Computed values

Formula	Symmetry	System	Theory	Remark	Specific surface energy [J/m^2]
cubic Ni$_{2}$InO$_{4}$	No. 227	(331) face	r²SCAN	-	1.4
tetragonal Zr$_{4}$GaP	No. 124	(332) face	r2SCAN+rVV10	-	2.2
Sc3AgN (2 1 0)	Pm-3m	-	r²SCAN	-	1.6
hexagonal YHf$_{3}$N$_{4}$	No. 194	(10$\bar{1}$0) face	r²SCAN	-	2.0
monoclinic Cs$_{12}$Hg$_{12}$GaSb$_{11}$Se$_{36}$	No. 8	(110) face	r²SCAN	perhaps lowered by a distortion	0.2
monoclinic TlSb$_{15}$Br$_{48}$	No. 8	(13$\bar{1}$) face	r2SCAN+rVV10	-	0.2
cubic NaSrYWO$_{6}$	No. 216	(210) face	r²SCAN	perhaps lowered by a distortion	1.2
monoclinic Ga$_{5}$As$_{3}$Te$_{3}$	No. 8	(111) face	r²SCAN	-	0.6
hexagonal HoRhSn	No. 189	(10$\bar{1}$0) face	r²SCAN	-	1.4
orthorhombic CdZn$_{2}$O$_{3}$	No. 36	(110) face	r²SCAN	-	1.1
hexagonal Nb$_{3}$Te$_{4}$	No. 176	(11$\bar{2}$0) face	r²SCAN	-	0.6
orthorhombic EuH$_{2}$	No. 62	(101) face	r²SCAN	-	0.8